Computed values

Within optB88-vdW//rev-vdW-DF2, zirconium(II) bromide (ZrBr$_2$) (space group R-3) (remark: not checked against measurements; has imaginary modes; open d shells are described poorly without a U) is found to have an enthalpy of formation at 298 K from solid Zr and Br$_2$ gas at 1 bar (harmonic approximation) of -1.539 eV atom⁻¹.